When the SnSe5 (001) surface (C2/m) (outermost layer Se, subsurface Se and Se, from the bulk band edges) is calculated with r2SCAN+rVV10, the E_vac − E_VBM is 5.7 eV.
We ran r2SCAN+U on the Cu2CoB2O6 (10-1) surface (P2_1/c) (outermost layer O, subsurface 2 Cu and 2 O) and found that its position of filled surface states above the valence band edge is 0.42 eV, its onset of empty surface states below the bulk CB edge is 0.19 eV and its direction-averaged surface stress (tensile positive) is 0.6 N/m.